DFT results

RPBE ΔSCF on r2SCAN+rVV10 geometries run on adsorbate-free Cu(111), surface Cu atom (bonded to 9 Cu, and to 2 C of the adsorbate; 0.1 Å below the adsorbate-free surface's top heavy atom) beside the adsorbed product of the step C5H5* → C5H4* + H* (earlier: Cp is adsorbed alone), adsorption density 1.14 nm⁻² (remark: its lab check passed, but had no case like this; the product may have lower forms) finished: Cu 2p3/2 core-level binding energy relative to E_F (calibrated against one experimental peak) = 932.83 eV, Cu 2p3/2 binding energy shift relative to the substrate peak = 0.02 eV